DFT results

Task: estimate the r2SCAN+rVV10 result for the ligand transfer F* + AlCl(CH3)2 → Cl* + AlF(CH3)2, which hands Cl to a top Hf atom (originally bonded to 5 F and 3 O) on fluorinated monoclinic HfO2(-111), with 18.3 F per nm² (1.31 nm² cell) (remark: the starting site has a lower form; the surface is metastable, as it has a lower form).
Answer: zero-point correction to the activation barrier (from the adsorbed state) -0.01 eV, zero-point correction to the transition-state energy (relative to the separated reactants) 0.05 eV and zero-point correction to the adsorption energy before reaction 0.06 eV

Q: What does r2SCAN give for an O atom (bonded to 1 In, 1 Ga and 2 Zn; 2.67 Å from the defect) at an O vacancy (charge +2; the missing O was bonded to 2 In and 2 Ga; nearest metals Ga at 2.2 Å, In at 2.3 Å, Ga at 2.3 Å, In at 2.7 Å and Zn at 3.0 Å) in a-InGaZnO<sub>4</sub> (remark: such values missed their lab check; a learned potential made the glass; includes a lasting rearrangement of the glass; the sign means little, as η is near 1)?
A: The quadrupole coupling C_Q of ¹⁷O is 2.67 MHz and the field-gradient asymmetry η is 0.95.